Calculated properties

At the DFT (LDA) level, hcp Ru (P63/mmc) shows a lattice constant a of 2.676 Å, a lattice constant c of 4.220 Å, a density of 12.82 g/cm³, a mean distance to the nearest neighbour of 2.615 Å and a shortest distance between two atoms of 2.615 Å. As measured, Ru (P63/mmc) has a = 2.704, c = 4.282 Å (hcp, 298 K) and a density of 12.3 g/cm³ (hexagonal, 298 K).
According to DFT (LDA), an atomically thin sheet of ordered MoS1.5Se0.5 (Pm) (1L nanosheet) has a mean electron effective mass of 0.47 electron masses.
At the DFT-PBEsol level, the (11-20) surface of ordered Mg0.5Zn0.5Te (R3m) (8.8 Å thick) shows an electron affinity of 3.4 eV.
According to SevenNet-0 (machine-learned potential), the (100) surface of NbVAsP (Imm2) (10.0 Å film) has a surface energy of 1.6 J/m².
At the DFT-PBEsol level, the (11-20) surface of delta-AuSn (P6_3/mmc) (8.7 Å thick) shows a mean distance to the nearest neighbour of 2.801 Å, a distance between the film's outermost nuclei of 6.553 Å and a shortest distance between two atoms of 2.786 Å.
At the DFT-PBE level, a neutral selenium interstitial (Se_i) in ordered PbS0.5Se0.5 (R-3m) (relative to the pure elements, supercell of 28 atoms) (remark: doubtful) shows a formation energy of 1.5 eV.
According to MACE-MPA-0 (machine-learned potential), the Ti-W-Ir compound Ti3W3Ir2 (Pmm2) has a formation energy of -0.4 eV per atom.
According to PBE+D3(BJ), a neutral vacancy on the tellurium sublattice (V_Te) in In4TeSeS2 (P3m1) (biaxially strained by -1.5% in the (0001) plane (ordered-cell indices), supercell of 32 atoms, chemical potentials of the pure elements) has a formation energy of 1.0 eV.
According to DFT-r2SCAN, cadmium indium gallium sulfide (Cd2In3GaS8) (C2) has a hole mass (harmonic mean over directions) of 0.565 m_e and an energy of mixing from CdIn2S4 and CdGa2S4 in the Ama2 structure of 4.068 meV/atom.
At the DFT-PBEsol level, iron indium carbide (Fe3InC) (Pm-3m) shows a density of states within about 0.4 eV of the Fermi level of 1.018 states/eV per atom, a spin polarisation near the Fermi level of -39.01 % and a largest spin moment on one atom of 1.151 μB.
At the SCAN level, titanium tantalum carbide (TiTaC2) (P2/m) (remark: doubtful: it includes the strain energy of another functional's geometry) shows a formation energy of -0.9 eV per atom.
According to DFT-PBE, the (10-10) surface of niobium carbide (Nb2C) (P-3m1) (21.7 Å thick) has a work function of 3.3 eV.